First-principles data

CH3C(O)OOH + GeH(OH)(GeH3)2 reaction yielding CH3COOH + Ge(OH)2(GeH3)2 in water, undissociated solutes at 1 mol L⁻¹ in pure water, no explicit solvent molecules / LC-ωPBE-D3(BJ)/SMD//B3LYP-D4 (remark: checked against only a few measurements) / ΔG_rxn at 25 °C: -380.5 kJ mol⁻¹
SiGe (F-43m) with Tl replacing 3.12% of the Si atoms (7.3×10²⁰ cm⁻³), ordered alloy phase, periodic dopants in the neutral charge state, undoped r2SCAN lattice vectors, spin-orbit effects omitted / HSE06 on r2SCAN geometries (remark: not checked against measurements) / valence band maximum minus Fermi energy for the pristine crystal with an equal number of holes in the rigid-band picture: 0.291 eV / Fermi-level density of states N(E_F) for the same number of holes in rigid host bands: 4e+21 per eV per cm³
gaseous MoOCl, name: chlorooxomolybdenum / ωB97X-D3(BJ) / harmonic vibrational wavenumber (mode 1 of 3, in increasing order): 150 cm-1 / harmonic vibrational wavenumber (mode 2 of 3, in increasing order): 407 cm-1 / harmonic vibrational wavenumber (mode 3 of 3, in increasing order): 1058 cm-1
cleavage of the SnF2(OH)–F bond in gas-phase SnF3(OH) / ωB97M-V//ωB97X-D3(BJ) (remark: not checked against measurements) / bond dissociation energy at 0 K: 4.60 eV
a-InGaZnO4 model prepared by cooling at 3 K/ps, Zn atom (bonded to 4 O; 3.82 Å from the defect) at an O vacancy holding two H (charge 0; as two H on metals; the missing O was bonded to 1 In, 1 Ga and 2 Zn; nearest metals Ga at 1.9 Å, Zn at 2.2 Å, In at 2.4 Å, Zn at 2.5 Å and Ga at 3.5 Å) / r2SCAN meta-GGA (remark: not checked against measurements; a learned potential made the glass; with the core hole its sign may differ) / initial-state Zn 1s core-level binding energy shift relative to the Zn average in the defect-free film: 0.16 eV / Zn 1s binding energy shift in the initial-state approximation, relative to the same atom without the defect: 0.02 eV
bare monoclinic HfO2(001), etch step CF3I(g) → CF3 (on 1 O) + I (on 2 Hf) (CF3I breaking its C-I bond), 1.06 nm² cell / ωB97M-V//r2SCAN+rVV10 (remark: not checked against measurements; the surface is metastable, as it has a lower form) / adsorption energy before reaction (negative if bound): -0.75 eV / reaction energy with the separated reactants as the zero of energy: -3.31 eV
a 2-atom Cu cluster on bare InP(110), lowest heaped or upright form / r2SCAN+rVV10 / minimum Cu–Cu distance within the cluster: 2.31 Å / d_min(P_surf): 2.45 Å / Bader net charge on the supported cluster (positive = electron-deficient): 0.16 e / sum of the Hirshfeld spin moments of the cluster atoms: 0.0 μ_B / adhesion energy relative to the free cluster frozen in its supported geometry (positive = bound): 3.27 eV
amorphous SiO2 with 4.1 OH per nm², etch step (*O)2SiF2 + CH3F(g) → (*O)SiF3 + *OCH3 (CH3F breaking the Si-O back bond; once the site has reacted with 1 HF), at the Si that starts bonded to F at 1.57, F at 1.58, O at 1.60 and O at 1.61 Å, whose 1.61 Å bond breaks, 1.45 nm² cell / r2SCAN+rVV10 (remark: one patch of a glass that a learned potential made; one site of one small amorphous model; the surface is metastable, as it has a lower form) / Si-F distance at the transition state (a bond that the reaction forms): 1.72 Å / O-C distance at the transition state (a bond that the reaction forms): 2.20 Å / scissile F–C bond length in the transition structure: 2.11 Å / scissile Si–O bond length in the transition structure: 1.71 Å / lower bound on the magnitude of the TS imaginary frequency: 450 cm-1